Simulation summary

Calculations on Na3VO4·3H2O (R3) with r2SCAN+rVV10 yield a density ρ of 2.54 g cm⁻³, a decomposition energy (negative if stable) of -31 meV per atom and an atomisation energy per atom of 4.19 eV atom⁻¹.